Formula; System; Method; Remark; Surface stress fxx (x along the 7.17 Å cell edge, tensile > 0) [N/m]; Surface stress perpendicular to the 7.17 Å cell edge (tensile positive) [N/m]; Absolute off-diagonal component of the surface stress tensor, with one axis along the 7.17 Å cell edge [N/m]
freestanding ZrO2 membrane with (111) faces and 5 cation layers, derived from the polar oIII polymorph (Pca2_1); polar axis along c, 1 H2O adsorbed on each surface and 1 H⁺ transferred from the positive to the negative surface per 46 Å² cell; r2SCAN+rVV10; not checked against measurements; 4.21; 2.50; 0.58